First-principles data

Within LDA, hafnium vanadium tin sulfide (HfVSnS6) [Cm, No. 8] is found to have a calculated band gap of 0.00 eV.

Within r2SCAN, scandium copper phosphide (ScCu3P2) [P-3m1, No. 164] (on the lattice of YCu3P2) is found to have a calculated band gap of 0.00 eV.

Sr2AgZn2Sb3 [P63/mmc] (at 0.5 GPa) was studied in B3LYP (remark: doubtful), where its calculated band gap equals 0.22 eV.

intermetallic MgCa [Pm-3m, No. 221] was studied in r2SCAN, where its calculated band gap equals 0.00 eV.